Computed values

1. Ge2Si (space group I-4m2): DFT-r2SCAN wavenumber of the lowest-lying optical phonon at the Brillouin zone centre (negative if imaginary) 90.08 cm^-1, lattice thermal conductivity at 300 K, averaged over x, y and z 57.82 W/m·K, lattice thermal conductivity κ_⊥ (normal to c) at 300 K 62.97 W/m·K, average κ_L at 300 K (isotopically pure) 68.43 W/m·K